Computed values

r²SCAN+rVV10 gives the reaction C (second layer) + Ge (top layer) → C (top layer) + Ge (second layer) (direct exchange between the top two layers; the two bonded atoms swap places directly, with no adatom or vacancy to help) on clean Ge(001)-2×1 (2.56 nm² cell) a zero-point energy correction to the activation energy of -0.02 eV and a change in zero-point energy on reaction of 0.02 eV.
transition-state theory with Eckart tunneling on ωB97M-V//ωB97X-D3(BJ) gives the vapor-phase ligand metathesis of AlH(CH$_{3}$)$_{2}$ with SiH$_{2}$I$_{2}$ giving AlH(CH$_{3}$)I and SiH$_{2}$ICH$_{3}$ (remark: not checked against measurements) a high-pressure-limit log₁₀(reaction efficiency per collision) at 100 °C of -17.1, a high-pressure-limit log₁₀(reaction efficiency per collision) at 200 °C of -14.8, a high-pressure-limit log₁₀(reaction efficiency per collision) at 300 °C of -13.2 and a high-pressure-limit log₁₀(reaction efficiency per collision) at 400 °C of -12.1.
transition-state theory on RPBE//r²SCAN+rVV10 gives the reaction O-WF5* + H2O → O-WF4(OH)* + HF (co-reactant's ligand exchange; following O-H* + WF6 → O-WF5* + HF; the grafted W is bonded to one O of the surface) on α-cristobalite SiO$_{2}$(101) surface with a single-silanol density of 4.9 nm⁻² (1.63 nm² simulation cell) (remark: r2SCAN+rVV10 missed its lab check on barriers) a common logarithm of the barrier-crossing frequency per free site, in s⁻¹, from the gas at 1 Torr and 100 °C of -12.0, a common logarithm of the barrier-crossing frequency per free site, in s⁻¹, from the gas at 1 Torr and 200 °C of -9.5, a common logarithm of the barrier-crossing frequency per free site, in s⁻¹, from the gas at 1 Torr and 300 °C of -7.8, a common logarithm of the barrier-crossing frequency per free site, in s⁻¹, from the gas at 1 Torr and 400 °C of -6.7, a log₁₀ of the first-order rate constant for reaction from the adsorbed state, in s⁻¹, at 100 °C of -5.5 and a log₁₀ of the first-order rate constant for reaction from the adsorbed state, in s⁻¹, at 200 °C of -2.1.
ωB97M-V/SMD//B3LYP-D4 predicts that the transformation of HF plus SiHF(GeH$_{3}$)$_{2}$ into SiF$_{2}$(GeH$_{3}$)$_{2}$ plus H$_{2}$ under aqueous conditions (1 mol dm⁻³ in pure water, undissociated forms, no explicit solvent) (remark: checked against only a few measurements; the continuum hydrates HF too weakly) has a Gibbs free energy change for the reaction at 25 °C of -106.2 kJ mol⁻¹ and an E$_{el}$(products) − E$_{el}$(reactants) of -102.1 kJ mol⁻¹.